CH3CH* → CH3C* + H* step on the Si-terminated PtSi(011) slab (axes b < a < c)
functional: rev-vdW-DF2
remark: not checked against measurements; the surface itself rearranges
reaction energy with each species adsorbed separately: 0.31 eV

the reaction cyclo[C(C(CH2)(CH3))CHCHC(CH3)CHCH]* + O* → cyclo[C(C(CH)(CH3))CHCHC(CH3)CHCH]* + OH* on Ru(10-11)
functional: rev-vdW-DF2
remark: not checked against measurements
reaction energy with each species adsorbed separately: 0.38 eV

clean (110) facet of Mo, reaction C5H13O2Si* → C3H7* + C2H6O2Si* at a full inhibitor layer of trimethoxy(propyl)silane (bound by Si(nPr)(OMe)3 → SiC5H13O2* + CH2O* + ½ H2; 2.0 per nm²), lateral cell area: 1.54 nm²
functional: optB88-vdW//r²SCAN+rVV10
remark: r2SCAN+rVV10 missed its lab check on layers' densities and losses; other bonds change too; the products may lie far above their lowest places
reaction energy with products adsorbed: 0.47 eV

the reaction AlF* → Al* + F* on Al-terminated γ-TiAl(110)
functional: rev-vdW-DF2
remark: this method puts whole depositions too far uphill
reaction energy with each species adsorbed separately: 0.82 eV

splitting of adsorbed SiHCl2 into adsorbed SiHCl and one chlorine adatom on the silicon-terminated (210) face of HfSi (axis lengths b < c < a)
functional: RPBE//rev-vdW-DF2
remark: not checked against measurements
reaction energy with each species adsorbed separately: -0.41 eV

OH-terminated amorphous SiO2 (4.1 OH nm⁻²), reaction [C2H3O2]* + Hf(NO3)4 → NO3* + [C2H3O2]Hf(NO3)3 at a full inhibitor layer of acetic acid (bound by AcOH + OH* → C2H3O2* + H2O; 3.4 per nm²), lateral cell area: 1.45 nm²
functional: HSE06-D3(BJ)//r²SCAN+rVV10
remark: not checked against measurements; one patch of a glass that a learned potential made; the slab has a lower form
ΔE, separated reactants → adsorbed products: -0.69 eV
net reaction energy with reactants and products at infinite separation: 0.36 eV

CH3NCH* → CH3NC* + H* on Cu(111)
functional: optB88-vdW//rev-vdW-DF2
remark: not checked against measurements
reaction energy with each species adsorbed separately: 0.12 eV

otherwise clean Si(001)-2×1 with one Ge atom in the nearest like top site not bonded to the site, reaction SiH2Cl* → SiHCl* + H* (decomposition of an adsorbed fragment; the group's H moves to a surface Si atom that is three or more bonds from its site, and its Si atom bonds to a surface Ge atom that is two bonds from its site) at the two atoms of one dimer (Si-SiH2Cl and Si-Cl), 2.36 nm² slab cell
functional: r²SCAN+rVV10
remark: not checked against measurements; a bare dimer is flat rather than buckled in some state
Δ_rE: -0.51 eV
ΔE to the best-site product found: -0.96 eV

amorphous Si3N4 (4.3 NH2 and 4.3 NH per nm²) with MoCl5 chemisorbed at a surface N-H site as N-MoCl4* after loss of HCl, reaction MoCl4* + H2 → MoHCl3* + HCl, lateral cell area: 1.16 nm²
functional: rev-vdW-DF2//r²SCAN+rVV10
remark: not checked against measurements; its edge-sharing tetrahedra may be unusually reactive; one patch of a glass that a learned potential made; the adsorbed by-product has given its proton to another atom; the precursor's own reaction is doubtful; the slab has a lower form
ΔE, separated reactants → adsorbed products: 0.61 eV
byproduct desorption energy, E_des: 0.34 eV

the reaction CH3CHCHC(CH3)O* → CH3CCHC(CH3)O* + H* on Al/Ir-terminated IrAl(110)
functional: rev-vdW-DF2
remark: not checked against measurements
reaction energy with each species adsorbed separately: -0.12 eV

the reaction SiHN(CH3)2* → SiN(CH3)2* + H* on Si-terminated tetragonal MoSi2(112)
functional: r²SCAN+rVV10//rev-vdW-DF2
remark: not checked against measurements; the surface itself rearranges
reaction energy with each species adsorbed separately: 0.19 eV

bare Pt(111), reaction RuCp2 → C10H9Ru* + H* (by C-H scission; RuCp2 = bis(cyclopentadienyl)ruthenium), 1.07 nm² cell
functional: r²SCAN+rVV10
remark: not checked against measurements; its electronic state is in doubt
ΔE, separated reactants → adsorbed products: -2.06 eV

*MoO2Br → *MoO2 + *Br on Mo3Si(110) (Si-terminated)
functional: RPBE//rev-vdW-DF2
remark: this method puts whole depositions too far uphill
reaction energy with each species adsorbed separately: -0.31 eV

the reaction Co(CO)* → Co* + CO* on Si-terminated CoSi2(111) precovered with 16.1 Si per nm², 1.12 nm² cell
functional: RPBE//rev-vdW-DF2
remark: this method puts whole depositions too far uphill
reaction energy with each species adsorbed separately: 1.87 eV

ZnF2* → ZnF* + F* on Rh(111)
functional: rev-vdW-DF2
remark: this method puts whole depositions too far uphill
reaction energy with each species adsorbed separately: -0.05 eV

dissociation of adsorbed N(CH3)2 into adsorbed CH3NCH2 and an adsorbed H atom on Ni-terminated δ-Ni2Si(100) (axes b < a < c)
functional: optB88-vdW//rev-vdW-DF2
remark: not checked against measurements
reaction energy with each species adsorbed separately: 0.43 eV

amorphous Al2O3 with 7.2 OH per nm², reaction OH* + imidazole → N2C3H3* + H2O, 1.11 nm² cell
functional: optB88-vdW//r²SCAN+rVV10
remark: not checked against measurements; one patch of a glass that a learned potential made; other bonds change too; the slab has a lower form
ΔE, separated reactants → adsorbed products: -0.05 eV
net reaction energy with reactants and products at infinite separation: 0.90 eV
byproduct desorption energy, E_des: 0.95 eV

the reaction AlH3(N(CH3)3)* → AlH2(N(CH3)3)* + H* on W(110)
functional: RPBE//rev-vdW-DF2
remark: this method puts whole depositions too far uphill
reaction energy with each species adsorbed separately: -0.15 eV

SiH2* dissociation to SiH* + H* on the NiSi(111) surface exposing both Ni and Si
functional: optB88-vdW//rev-vdW-DF2
remark: not checked against measurements
reaction energy with each species adsorbed separately: -0.81 eV

GaN(10-10) (clean surface), etch step COF2(g) → COF (on 1 Ga and 1 N) + F (on 1 Ga) (COF2 breaking its C-F bond), periodic slab with a lateral area of 0.99 nm²
functional: RPBE//r²SCAN+rVV10
remark: not checked against measurements
reaction energy ΔE_r (product relative to isolated reactants): -2.70 eV

reaction Al(CH3CH(CH2)CH3)2(Me-amd)* → Al(CH3CH(CH2)CH3)2* + Me-amd* on Al-terminated θ-CuAl2(001), Me-amd: N,N'-dimethylacetamidinate
functional: r²SCAN+rVV10//rev-vdW-DF2
remark: this method puts whole depositions too far uphill
reaction energy with each species adsorbed separately: 0.37 eV

OH-terminated amorphous HfO2 (6.7 OH nm⁻²), reaction O-H* + SiMe3(NHSiMe3) → O-SiMe3* + SiMe3(NH2) (SiMe3(NHSiMe3) = hexamethyldisilazane), lateral cell area: 1.19 nm²
functional: HSE06-D3(BJ)//r²SCAN+rVV10
remark: not checked against measurements; one patch of a glass that a learned potential made
ΔE, separated reactants → adsorbed products: -1.78 eV
net reaction energy with reactants and products at infinite separation: -0.67 eV
byproduct desorption energy, E_des: 1.11 eV

dissociation of Al(iPr-AMD)(C2H5)2* into Al(C2H5)2* and iPr-AMD* on the Al/Co-terminated CoAl(110) surface, iPr-amd: N,N'-diisopropylacetamidinate
functional: optB88-vdW//rev-vdW-DF2
remark: this method puts whole depositions too far uphill
reaction energy with each species adsorbed separately: -0.30 eV

monoclinic ZrO2(-111) with a bridging hydroxyl coverage of 4.5 OH/nm², reaction O-H* + O-Hf(NMe2)3* → (O)2Hf(NMe2)2* + HNMe2 (later ligand exchange; following O-H* + Hf(NMe2)4 → O-Hf(NMe2)3* + HNMe2; the grafted Hf is bonded to two O of the surface), 1.33 nm² slab cell
functional: rev-vdW-DF2//r²SCAN+rVV10
remark: not checked against measurements; may be largely strain
ΔE to the non-interacting products (reaction energy): 0.99 eV
ΔE_rxn (adsorbed products, before desorption): 0.07 eV
E_des (product): 0.92 eV